Within r2SCAN meta-GGA, Zn at the Σ3 (111)[1-10] symmetric tilt grain boundary (coherent twin) in fcc Cu (substituting for Cu, 1.51 solute atoms per nm²) (remark: the solute's site lies off the boundary plane) is found to have a d_min(Zn-Cu) of 2.54 Å, a zinc solute charge by Bader partitioning of 0.24 e and a change in grain boundary normal expansion with respect to the clean boundary of 0.01 Å.